Simulation summary

Q: What does HSE06 on r2SCAN geometries give for an O atom (bonded to 2 Ga and 1 Zn; 2.83 Å from the defect) at an O vacancy holding one H (charge -1; as H on metal; the missing O was bonded to 2 Ga and 1 Zn; nearest metals Ga at 1.4 Å, Zn at 1.5 Å, Ga at 2.1 Å, Zn at 3.1 Å and Ga at 3.3 Å) in Ga-Zn-O in the amorphous phase (Ga:Zn at. ratio 2:1) (remark: such values missed their lab check; a learned potential made the glass; metals trap two of the electrons, and in HSE06 such forms are almost never as stable as charge +1)?
A: The ¹⁷O quadrupolar coupling constant C_Q is 5.07 MHz.

Q: What does rev-vdW-DF2//r2SCAN+rVV10 give for the reaction O-H* + Mo(NMe2)4 → O-Mo(NMe2)3* + HNMe2 (Mo(NMe2)4 = tetrakis(dimethylamido)molybdenum) at a full inhibitor layer of (dimethylamino)trimethylsilane (bound by SiMe3(NMe2) + H* → SiC3H9* + C2H7N; 2.8 per nm²) on amorphous SiO₂ with 4.1 OH/nm² (surface cell area 1.45 nm²) (remark: not checked against measurements; from a constrained structure, not a true saddle; one patch of a glass that a learned potential made; the slab has a lower form)?
A: The apparent barrier (transition state vs. separated reactants) is 2.30 eV and the activation barrier relative to the adsorbed state is 2.72 eV.

Q: What does r2SCAN+rVV10 give for an unsupported 6-cation-layer ZrO₂ (001) slab cleaved from the monoclinic P21/c phase (HCl coverage of 2 per 27 Å² on each side) (remark: not checked against measurements)?
A: The effective coordination number (ECoN) of cation layer 1, counted from the surface (average of the two surfaces) is 6.6, the effective coordination number (ECoN) of cation layer 2, counted from the surface (average of the two surfaces) is 6.6 and the effective coordination number (ECoN) of cation layer 3, counted from the surface (average of the two surfaces) is 6.6.

Q: What does r2SCAN+rVV10//rev-vdW-DF2 give for the elementary step cyclo[CH(SiI₃)CHCHCHCH]_ads → Cp_ads + SiI₃_ads at the silicon-terminated CoSi₂(111) surface (remark: the same calculation in rev-vdW-DF2 missed its lab check)?
A: The activation energy from the adsorbed reactant is 1.20 eV and the ETS relative to the gas-phase reactant is -0.12 eV.

Q: What does HSE06 (partly with r2SCAN force constants) + T-matrix and Boltzmann transport give for a magnesium dopant on a carbon site (Mg_C) in 4H-SiC (space group P6₃mc, hexagonal) (4H polytype, C k site, charge state +4, off-site Mg resembling an interstitial-vacancy pair, free-carrier scattering neglected, directionally averaged) (remark: the same calculation in r2SCAN missed its lab check on dopants that give free carriers; the defect's scattering is probably a little low; from a small supercell, whose images affect the defect strongly; rough, as an atom is too loosely held to be harmonic)?
A: The defect density threshold for 10% suppression of κph at T = 300 K is 1.8e+18 cm⁻³ and the defect density threshold for 50% suppression of κph at T = 300 K is 3e+19 cm⁻³.

Task: estimate the RPBE result for fcc Rh Σ5 (001) twist grain boundary containing O (one impurity atom per 0.72 nm²) (remark: only its sign in r2SCAN was checked against measurements).
Answer: ΔW_sep per solute atom (Rice-Wang), solute at the most stable site of either fracture surface, negative for embrittlement -2.12 eV

Task: estimate the r2SCAN result for LaCu₂ (space group P6/mmm, hexagonal) (remark: not checked against measurements).
Answer: a-axis Drude plasma energy squared 31.9 eV² and cc component of the squared intraband plasma frequency, (ħω_p,cc)² 19.1 eV²

Q: What does rev-vdW-DF2 give for *NH₃ + *Cl → *NH₂ + *HCl on MoSi₂(101̄1) (hexagonal, Si-terminated) (remark: this method missed its lab check; the barrier may be too low, as DFT didn't follow the whole path)?
A: The ETS − EIS, with the reactants adsorbed separately as the initial state is 1.44 eV.